When TlPd2Se3 (P-3m1) is calculated with r²SCAN, the calculated minimum vertical gap between the valence and conduction bands is 0.44 eV.
We ran HSE06 on BiSbTe2Se (R-3m) and found that its calculated minimum vertical gap between the valence and conduction bands is 0.44 eV.
When O3-type NaVS2 is calculated with r²SCAN, the calculated minimum vertical gap between the valence and conduction bands is 0.59 eV.
When FeIn2O4 (I41/amd) is calculated with r²SCAN+U, the calculated minimum vertical gap between the valence and conduction bands is 0.56 eV.
We ran r²SCAN+rVV10 on 1T-VCl2 (P-3m1) and found that its calculated minimum vertical gap between the valence and conduction bands is 2.51 eV.
When ZnCl2 (P42/nmc) is calculated with HSE06, the calculated minimum vertical gap between the valence and conduction bands is 5.44 eV.
When 1T-PtS2 is calculated with HSE06, the calculated minimum vertical gap between the valence and conduction bands is 1.68 eV.
When Fe1 Mn1 Se2 (R3m) is calculated with HSE06, the calculated minimum vertical gap between the valence and conduction bands is 2.92 eV.